Computed values

r2SCAN run on Hf3TiO8 [P-1, No. 2] finished: mean electron mass = 15.00 m_e
r2SCAN run on SrMgPt2In [I-4m2, No. 119] finished: states at the Fermi level per eV per atom of its element (Sr 4d) = 0.34, states at the Fermi level per eV per atom of its element (Pt 5d) = 0.23, states at the Fermi level per eV per atom of its element (In 5s) = 0.087, states at the Fermi level per eV per atom of its element (In 5p) = 0.57
r2SCAN run on NaAg3O2 [Ibam] finished: mean Bader charge (Na) = 0.86 e, mean Bader charge (Ag) = 0.45 e, mean Bader charge (O) = -1.10 e
r²SCAN+U+rVV10 run on In2CrTiF8 [P-1, No. 2] finished: elastic constant (C45) = -0.6 GPa, elastic constant (C46) = 0.2 GPa, elastic constant (C56) = -4.2 GPa